1. germanium, pair made of substitutional Al and substitutional S, total spin moment of 1 μB in the 0 charge state and 0 μB in the -1 charge state: r2SCAN (remark: it has rearranged away from the named sites; one charge would lose its carrier to a band; depends on the cell's size; one vibration describes it poorly; from an extrapolated curve; such barriers missed their lab check, and real ones can be far lower) classical capture barrier from the configuration-coordinate curves (hole capture at charge -1) 0.00 eV
2. ScN (Fm-3m), in shear on (111) along [11-2], other stresses relaxed: RPBE true shear stress (at 1.4% shear strain) 1.92 GPa, true shear stress (at 3.5% shear strain) 4.86 GPa, true shear stress (at 7% shear strain) 9.78 GPa
3. SiBrCl* → SiBr* + Cl* elementary reaction on Si-terminated ZrSi<sub>2</sub> ((021) facet, axes c < a < b): harmonic transition-state theory on r2SCAN+rVV10//rev-vdW-DF2 (remark: the same calculation in rev-vdW-DF2 missed its lab check on barriers; the saddle is mainly another motion than the bond's breaking) log10 of the forward rate constant in s⁻¹ (200 °C) 8.7, log10 of the forward rate constant in s⁻¹ (300 °C) 9.3, log10 of the forward rate constant in s⁻¹ (400 °C) 9.7, log10 of the backward rate constant in s⁻¹ (300 °C, per site at unit coverages) 1.6
4. lanthanum disilicide (I4<sub>1</sub>/amd), chemical (antisite) disorder, long-range atomic order 0.74, ordered limit 1, random limit 0: PBEsol (remark: from only two cells; the lattice partly rebuilt itself on relaxing; a cell changed shape, which a film might not allow; not fully relaxed) density of states at the Fermi level 0.51 states/(eV atom), energy above the perfect crystal 0.181 eV/atom
5. reaction RuCl(CO)<sub>3</sub>* + AlH<sub>3</sub>Cl* → RuHCl(CO)<sub>3</sub>* + AlH<sub>2</sub>Cl* on the Al/Ru-terminated RuAl(110) surface: rev-vdW-DF2 (remark: this method missed its lab check; further bonds break past the saddle) activation barrier from the separately adsorbed reactants 0.70 eV
6. amorphous mixed oxide of indium, gallium and zinc in the atomic proportions 2:1:3, In atom (with a share of the trapped electrons; neighbours O at 2.21, 2.22, 2.23, 2.27 and 2.46 Å; nearest metal Ga at 3.02 Å; 5.73 Å from the defect) at an O vacancy holding one H (charge -1; as H on metal; the missing O was bonded to 2 In and 2 Zn; nearest metals Zn at 1.8 Å, Zn at 1.9 Å, In at 2.4 Å, In at 3.1 Å and Zn at 3.5 Å): r2SCAN (remark: not checked against measurements; a learned potential made the glass; the structure isn't a minimum in HSE06; it may ionize in a larger cell; metals trap two of the electrons, and in HSE06 such forms are almost never as stable as charge +1; without the cell's charged background, about 0.2 eV higher per unit of positive charge; with the core hole its sign may differ) initial-state In 1s binding-energy shift (relative to its element's mean in the defect-free film) 0.24 eV, initial-state In 1s binding-energy shift (relative to the same atom without the defect) -0.32 eV
7. bare bixbyite Y2O3(111), reaction Y(acnac)* + Hacnac(g) → Y(acnac)2* + H* (on O) (acnac = 4-iminopent-2-en-2-olate) at a top Y atom (originally bonded to 5 O), 1.94 nm² cell: ωB97M-V//r2SCAN+rVV10 (remark: not checked against measurements; a state may be metastable) reaction energy of the ligand's uptake -2.42 eV
8. rock-salt lead selenide, Cr at an interstitial site: HSE06 (remark: a lower state may be missing; a further charge may be stable; this method missed its lab check) lowest stable charge 0.00 e
9. W GB diffusion in fcc Ir (along the Σ3(112)[1-10] STGB): r2SCAN (remark: this method missed its lab check) activation energy including any defect formation (along [1-10]) 3.51 eV, activation energy including any defect formation (along [11-1]) 3.65 eV, activation energy in the easiest direction minus the bulk's -1.35 eV, activation energy in the easiest direction minus the bulk's, plus the segregation energy -1.40 eV
10. cubic boron arsenide (F-43m), Ca-on-B substitution, dopant-favourable growth limit, (Δμ_Ca, Δμ_B) = (-2.67, -0.24) eV with respect to the elements: r2SCAN with HSE06 band edges (remark: not converged with the cell's size; not checked against measurements) formation energy with Fermi level at valence band top (charge +1) 6.67 eV, formation energy with Fermi level at valence band top (charge 0) 7.05 eV, formation energy with Fermi level at valence band top (charge -1) 7.87 eV, formation energy with Fermi level in mid gap 6.95 eV
11. indium phosphide, pair made of a N-on-P substitution and an O-on-P substitution, charge 0, spin 1/2, about Cs symmetry, nucleus: N with 4 In at 2.23 to 2.25 Å, part of the defect, 2.25 Å from the atom with the most spin: r2SCAN on HSE06 geometries quadrupole coupling eQVzz/h of ¹⁴N -0.28 MHz, net spin on the atom (in its Voronoi cell) 0.094 electrons
12. hydroxylated Al<sub>2</sub>O<sub>3</sub>(0001) of the α phase, with 5.1 terminal and 5.1 bridging OH groups per nm², reaction O-H* + SiH2Cl2 → O-SiH2Cl* + HCl (first ligand exchange), calculated in a cell of 1.37 square nanometers: r2SCAN+rVV10 (remark: this method missed its lab check on barriers; the saddle covers only part of the step) activation barrier (from the start of the path) 0.22 eV, transition-state energy (relative to the separated reactants) -0.28 eV, reverse barrier (from an intermediate) 0.50 eV, overall barrier (largest rise from any state to a later one, desorption included) 0.22 eV
13. reaction PtF6(g) + 6 CH3CH2I(g) + 3 H2(g) → Pt(s) + 6 C2H4(g) + 6 HF(g) + 6 HI(g): ωB97M(2) with measured sublimation enthalpies (remark: the same calculation in ωB97M-V missed its lab check) reaction enthalpy at 298 K -4.98 eV
14. amorphous mixed oxide of indium, gallium and zinc in the atomic proportions 1:2:1, O atom (bonded to 1 In, 2 Ga and 1 Zn at 1.88 to 2.26 Å), quenched structure 7, no defects: r2SCAN with semicore states (remark: such values missed their lab check; a learned potential made the glass) quadrupole coupling C_Q of ¹⁷O 3.25 MHz
15. bare (010) surface of NiSi (space group Pnma, b < a and b < c), surface Si atom (bonded to 4 Ni and Si, and to C of the adsorbate; level with the adsorbate-free surface's top heavy atom; one of 2 alike) beside intact adsorbed pyrrole, 0.89 nm⁻² coverage: PBEsol ΔSCF on r2SCAN+rVV10 geometries (remark: its lab check passed, but had no case like this; the thin slab distorts; the surface is metastable, as it has a lower form) core-level Si 2p3/2 binding energy (from the Fermi level, calibrated to one measured line) 99.46 eV, core-level Si 2p3/2 binding-energy shift (relative to the substrate's own line) -0.30 eV
16. amorphous mixed oxide of indium, gallium and zinc in the atomic proportions 1:4:1, Ga atom (neighbours O at 1.82, 1.86 and 1.87 Å; H at 1.59 Å; nearest metal Zn at 3.11 Å; 1.59 Å from the defect) at interstitial H (charge -1; as H on metal; nearest metals Ga at 1.6 Å, Zn at 1.8 Å, Ga at 2.8 Å, Ga at 2.9 Å and In at 3.1 Å): HSE06 on r2SCAN geometries (remark: such values missed their lab check; a learned potential made the glass; usually not the lowest form at this charge; includes a lasting rearrangement of the glass) quadrupole coupling C_Q of ⁷¹Ga -13.2 MHz, field-gradient asymmetry η 0.43
17. Si(100)(2×1) with two H atoms per dimer (one on each Si), etch step (*Si)SiBr3 + Br2(g) → *SiBr + SiBr4(g) (Br2 breaking the last Si-Si back bond; once the site has reacted with 2 HBr), computational cell spanning 1.18 nm² in the surface plane: RPBE//r2SCAN+rVV10 (remark: not checked against measurements; may include the relief of strain in an etched pit) reaction energy (from the separated reactants to the separated products) -2.96 eV
18. an SnS-type monolayer of SnSiSe2 (Si and Se above, Sn and Se below), uniform polarization reversal at fixed lattice, s is the path length over all atoms: r2SCAN+rVV10 (remark: not checked against measurements; the gap closes away from the polar form, so it's sensitive to the k-mesh) energy relative to the start at s = 0.3 Å 118.8 meV per 4-atom cell, energy relative to the start at s = 0.73 Å 267.6 meV per 4-atom cell, energy relative to the start at s = 1.04 Å 225.5 meV per 4-atom cell, energy relative to the start at s = 1.35 Å 217.9 meV per 4-atom cell, energy relative to the start at s = 1.71 Å 239.6 meV per 4-atom cell, energy relative to the start at s = 2.04 Å 450.1 meV per 4-atom cell
19. bare GaN (10-10) substrate, N atom (bonded to H and 2 C, and to Ga of the surface; donating an H bond to N) of intact adsorbed HNMe2, 1.01 nm⁻² coverage: HSE06 ΔSCF on r2SCAN+rVV10 geometries (remark: its lab check passed, but had no case like this) core-level N 1s binding energy (from the vacuum level of the adsorbate-free surface, calibrated to one measured line) 405.35 eV, core-level N 1s binding-energy shift (relative to the substrate's own line) 3.57 eV
20. cobalt aluminide (Pm-3m), strained along the (100) plane normal, no lateral cell relaxation: r2SCAN (remark: run without spin, though a magnetic state lies lower at the highest stress) true tensile stress (at 1.2% tensile strain) 3.88 GPa, true tensile stress (at 3% tensile strain) 8.79 GPa, true tensile stress (at 6% tensile strain) 15.4 GPa, true tensile stress (at 9% tensile strain) 20.4 GPa, true tensile stress (at 12% tensile strain) 24.5 GPa, true tensile stress (at 15% tensile strain) 27.7 GPa
21. bromine-modified reconstructed m-HfO<sub>2</sub>(001), with O replaced by 2 Br (2.8 per 100 Å²), recoil ejection of HfBr2 from the surface, 11.77 eV recoil along the outward surface normal applied to HfBr<sub>2</sub> as a unit, bridging ligands included, 3 Hf-O and 2 Br-Hf surface bonds, Hf 2.47 Å beneath the topmost atom, 1.06 nm² supercell, T = 0 K, single MD trajectory, fragment taken as the kicked atoms with any ligands carried along, less any that detached: r2SCAN molecular dynamics (remark: may be off, as the trajectory didn't conserve energy well) force pulling the departing fragment back (at 20.04 fs) 5.13 eV/Å, force pulling the departing fragment back (at 44.04 fs) 5.79 eV/Å, force pulling the departing fragment back (at 71.04 fs) 3.55 eV/Å, force pulling the departing fragment back (at 104.04 fs) 3.57 eV/Å, force pulling the departing fragment back (at 146.04 fs) 2.40 eV/Å, force pulling the departing fragment back (at 203.04 fs) 0.32 eV/Å
22. ordered Hf<sub>0.5</sub>Zr<sub>0.5</sub>O<sub>2</sub> (Pc), Cr-on-Hf substitution, polar orthorhombic phase, Hf and Zr in alternate (001) planes, charge 0, spin 1, about C1 symmetry, nucleus: Cr with 6 O at 1.79 to 2.15 Å, part of the defect and with the most spin: PBEsol on HSE06 geometries net spin on the atom (in its Voronoi cell) 1.932 electrons
23. β-Ga2O3 (C2/m), Al on Ga's site next to Fe on Ga's site, charge +1, spin 2, on the Ga site with 6 O at a mean 2.00 Å and the Ga site with 6 O at a mean 2.00 Å, about C1 symmetry, nucleus: O with 1 Fe at 1.86 Å, 1 Ga at 1.90 Å and 1 Al at 1.99 Å, 1.86 Å from the atom with the most spin: PBEsol on HSE06 geometries (remark: the ground state is unsure; the sign means little, as η is near 1) quadrupole coupling eQVzz/h of ¹⁷O 4.44 MHz
24. clean Mo(110) surface after addition of 10.7 H/nm², recoil ejection of Mo from the surface, outward normal recoil of Mo (10 Mo-Mo, 3 Mo-H surface bonds, depth 1.06 Å below the top atom), cell area 0.84 nm², 0 K: r2SCAN molecular dynamics (remark: this method missed its lab check on differences between elements' cohesive energies; it probably has to squeeze past another atom) threshold recoil energy 8.43 eV, ratio of the threshold recoil energy to the frozen-atom removal energy 1.06